DFT results

[r2SCAN, averaged at 300 K] IO2Ta (space group Cmcm): direction-averaged hole mass = 0.88 m₀
[r2SCAN+D4, averaged at 300 K] BrGaTe (space group Pnnm): direction-averaged hole mass = 0.81 m₀
[a calculation of effective masses (r2SCAN on HSE06's structure, without spin-orbit coupling)] ordered Mg0.5Cd0.5S (space group R-3m): direction-averaged hole mass = 1.14 m₀, m*_DOS,e = 0.67 m₀, electron effective mass in the lightest direction = 0.29 m₀, maximum directional electron effective mass = 0.32 m₀, energy separation to the next conduction band at the CBM = 2.61 eV, hole density-of-states effective mass = 4.39 m₀
[r2SCAN, averaged at 300 K] HfOS (space group P213): direction-averaged hole mass = 1.28 m₀
[r2SCAN, averaged at 300 K] BaMg4Sb2Si (space group R-3m): direction-averaged hole mass = 0.44 m₀
[r2SCAN, averaged at 300 K] Zn2GaSbO6 (space group R3): direction-averaged hole mass = 3.46 m₀
[r2SCAN, averaged at 300 K] ZnBe3Te4 (space group P-43m): direction-averaged hole mass = 0.473 m₀
[a calculation of effective masses (r2SCAN on HSE06's structure, without spin-orbit coupling)] GaO4Sb (space group P21212): direction-averaged hole mass = 7.02 m₀, m*_DOS,e = 0.25 m₀, electron effective mass in the lightest direction = 0.24 m₀, maximum directional electron effective mass = 0.26 m₀, energy separation to the next conduction band at the CBM = 4.36 eV, hole density-of-states effective mass = 9.90 m₀
[r2SCAN+rVV10, averaged at 300 K] AsITe (space group Pc): direction-averaged hole mass = 0.32 m₀
[r2SCAN+D4, averaged at 300 K] BiSBr (space group P3m1): direction-averaged hole mass = 1.32 m₀
[r2SCAN, averaged at 300 K] CaMn5As4 (space group P-3m1): direction-averaged hole mass = 0.32 m₀
[r2SCAN+rVV10, averaged at 300 K] AgSeTl (space group Pnma): direction-averaged hole mass = 0.62 m₀
[a calculation of effective masses (r2SCAN on HSE06's structure, without spin-orbit coupling)] O6Sr2TeZn (space group I4/m): direction-averaged hole mass = 2.24 m₀, m*_DOS,e = 0.35 m₀, electron effective mass in the lightest direction = 0.33 m₀, maximum directional electron effective mass = 0.36 m₀, energy separation to the next conduction band at the CBM = 3.68 eV, hole density-of-states effective mass = 3.89 m₀
[r2SCAN+rVV10, averaged at 300 K] BrOV (space group Pmmn): direction-averaged hole mass = 6.73 m₀
[r2SCAN, averaged at 300 K] N4Si2W (space group R3m): direction-averaged hole mass = 1.08 m₀
[PBE, averaged at 300 K] Au2CuSe4Ta (space group P-42m): direction-averaged hole mass = 0.56 m₀
[r2SCAN+rVV10, averaged at 300 K] chalcopyrite CuFeS2: direction-averaged hole mass = 1.01 m₀
[r2SCAN, averaged at 300 K] CaCdZnP2 (space group P21/m): direction-averaged hole mass = 0.41 m₀
[a calculation of effective masses (r2SCAN on HSE06's structure, without spin-orbit coupling)] NaZn2ScO4 (space group R3m): direction-averaged hole mass = 2.15 m₀, m*_DOS,e = 0.40 m₀, electron effective mass in the lightest direction = 0.34 m₀, maximum directional electron effective mass = 0.63 m₀, energy separation to the next conduction band at the CBM = 2.35 eV, hole density-of-states effective mass = 4.67 m₀
[r2SCAN, averaged at 300 K] KLaO6Sn2 (space group Pmn21): direction-averaged hole mass = 3.11 m₀
[r2SCAN, averaged at 300 K] CsO6Te2 (space group R-3m): direction-averaged hole mass = 0.71 m₀
[r2SCAN, averaged at 300 K] O5Sb2Si (space group Cmc21): direction-averaged hole mass = 3.64 m₀
[a calculation of effective masses (r2SCAN on HSE06's structure, without spin-orbit coupling)] CCaN2 (space group R-3m): direction-averaged hole mass = 1.07 m₀, m*_DOS,e = 0.63 m₀, electron effective mass in the lightest direction = 0.52 m₀, maximum directional electron effective mass = 0.98 m₀, energy separation to the next conduction band at the CBM = 2.67 eV, hole density-of-states effective mass = 1.97 m₀
[r2SCAN, averaged at 300 K] TlPb2SbS4 (space group Cm): direction-averaged hole mass = 1.06 m₀
[a calculation of effective masses (r2SCAN on HSE06's structure, without spin-orbit coupling)] As2Mg2Zn (space group P3m1): direction-averaged hole mass = 0.38 m₀, m*_DOS,e = 0.83 m₀, electron effective mass in the lightest direction = 0.23 m₀, maximum directional electron effective mass = 0.23 m₀, energy separation to the next conduction band at the CBM = 1.42 eV, hole density-of-states effective mass = 0.67 m₀
[a calculation of effective masses (r2SCAN on HSE06+D3's structure, without spin-orbit coupling)] InAlTe2 (space group R3m): direction-averaged hole mass = 0.30 m₀, m*_DOS,e = 0.68 m₀, electron effective mass in the lightest direction = 0.27 m₀, maximum directional electron effective mass = 0.33 m₀, energy separation to the next conduction band at the CBM = 1.20 eV, hole density-of-states effective mass = 0.48 m₀
[r2SCAN, averaged at 300 K] Ag2Al2HgSe5 (space group C2): direction-averaged hole mass = 1.46 m₀
[a calculation of effective masses (r2SCAN on HSE06's structure, without spin-orbit coupling)] Al3Li5P2Si2 (space group P-4m2): direction-averaged hole mass = 0.39 m₀, m*_DOS,e = 0.36 m₀, electron effective mass in the lightest direction = 0.24 m₀, maximum directional electron effective mass = 0.63 m₀, energy separation to the next conduction band at the CBM = 0.07 eV, hole density-of-states effective mass = 1.17 m₀
[r2SCAN+rVV10, averaged at 300 K] ordered LiBa0.5Sr0.5Bi (space group P-3m1): direction-averaged hole mass = 0.24 m₀
[r2SCAN+rVV10, averaged at 300 K] Au3KS2 (space group P-3m1): direction-averaged hole mass = 0.46 m₀
[r2SCAN+D4, averaged at 300 K] ZrSeS (space group P3m1): direction-averaged hole mass = 0.47 m₀
[r2SCAN, averaged at 300 K] MgGeO3 (space group Ibca): direction-averaged hole mass = 7.92 m₀